First-principles data

At the ωB97X-D3(BJ) level, the transition state for the gas-phase protolysis reaction IrHF5 + H2 → IrH2F4 + HF (doublet surface, 2-step mechanism, step 1) shows an interatomic distance R(Ir-F) for the bond cleaved during the reaction of 2.01 angstrom, a Mayer bond order (MBO) of the Ir–F bond cleaved during the reaction of 0.51, a length of the H-H bond cleaved in the reaction of 0.90 angstrom, a Mayer index for the H–H bond that undergoes scission of 0.61, an Ir–H separation for the bond created by the reaction of 3.10 angstrom and an Ir-H Mayer bond order (bond formed by the reaction) of 0.10.
According to ωB97X-D3(BJ), the gas-phase protonolysis TS for IrF6 + (CH3)2NNH2 → Ir(CH3N(CH3)NH)F5 + HF (quartet path) has a r_Ir–F (breaking bond) of 2.51 angstrom, a breaking-bond Ir-F MBO of 0.20, a r_H–N (breaking bond) of 1.50 angstrom, a breaking-bond H-N MBO of 0.17, a r(Ir–N) for the bond being formed of 2.72 angstrom and a Mayer bond order of the developing iridium–nitrogen bond of 0.23.